Simulation summary

InGa2PAs2 in Imm2 by GGA-PBE -> mixing enthalpy with respect to Imm2 Ga3PAs2 and Imm2 In3PAs2 6.711 meV atom⁻¹